Computed values

Crystal; Space group; Case; Method; Remark; Result
Cu3 Si2 Sr1; P63/mmc, no. 194; -; PBEsol; -; lowest Γ-point phonon frequency excluding acoustic modes (imaginary reported as negative) 60.18 cm⁻¹
Al1 Pd3 Sc2; P-3m1, no. 164; Cd_Al, on 1 of 8 sublattice sites; SevenNet-l3i5 (machine-learned potential); -; substitutional energy 0.46 eV
Cd2ZnS2Te; Cm; (010) surface, 8.3 Å film; LDA; doubtful: it includes the strain energy of another functional's geometry; surface energy 0.39 J m-2
Au2 Ba1 Bi1 In1(100) slab; I-4m2, no. 119; 9.4-Å-thick slab; r2SCAN+D3(BJ)-ATM+SOC; -; work function φ 3.68 eV